Simulation summary

| Crystal | Space group | Case | Theory | Density of states within about 0.2 eV of the Fermi energy [states/eV per atom] |
|---|---|---|---|---|
| Ta2AsP(0 1 0) surface | Imm2 | t_film = 5.0 Å | DFT (LDA) | 0.902 |
| Cd4As2S | P3m1 | - | DFT-PBE | 0.078 |